formula & space group & case & functional & remark & ΔE_sub [eV] \\
\hline
Y2PdAu3Ga4 & C222 & Pb_Ga (site 2 of 3), substitution level 1/12 & PBEsol & - & 1.15 \\
B20 cobalt monosilicide & P213 & Nb_Si, substitution level 1/16 & AM05 & doubtful: it includes the strain energy of another functional's geometry & 1.95 \\
SrIr5Zn7 & C2 & Ga_Zn (next to 4 Ir and 6 Zn), substitution level 1/14 & PET-OMat-S (machine-learned potential) & - & -0.35 \\
Hf4Nb2TiC7 & Imm2 & N_C (site 3 of 7), substitution level 1/14 & HSE06 & - & -1.92 \\
SrSn2 & P-3m1 & Bi_Sn, substitution level 1/18 & r²SCAN & - & 0.60 \\
H2Cu3O2F4 & P21/c & N substituting for O, 1 in 8 & PBEsol & not the ground state & 2.77 \\
pentavanadium octasulfide & C2/m & F_S (site 2 of 3), substitution level 1/16 & PBEsol & - & -1.69 \\
Ti2SiAs3 & P-4m2 & Hf substituting for Ti, 1 in 8 & mBEEF & doubtful: it includes the strain energy of another functional's geometry & -0.16 \\
La2InSi2 & P4/mbm & Ga_Si, substitution level 1/12 & PET-OMAD-S (machine-learned potential) & - & 0.10 \\
LiAgGa2Se4 & I-4 & I_Se, substitution level 1/20 & r²SCAN & - & 1.79 \\
LaPtGeSi & P21/m & Pb_Ge, substitution level 1/8 & PET-OMAD-S (machine-learned potential) & - & 0.88 \\
Ga2AlAs3 & R3 & Sn_Al (site 1 of 2), substitution level 1/8 & LDA & doubtful: it includes the strain energy of another functional's geometry & 1.55 \\
GaAlNP & Cm & S_P (site 2 of 3), substitution level 1/9 & HSE06 & doubtful: it includes the strain energy of another functional's geometry & -0.08 \\
Ag3InAl2Se6 & I-4 & Pb_Al (site 3 of 3), substitution level 1/4 & r²SCAN & - & 2.21 \\
SC16 gallium(III) arsenide & - & W_Ga, substitution level 1/16 & PBEsol & doubtful & 2.92 \\
WMo3Se3Te5 & P1 & Br_Te (site 2 of 5), substitution level 1/10 & PBEsol & doubtful: it includes the strain energy of another functional's geometry & 0.29 \\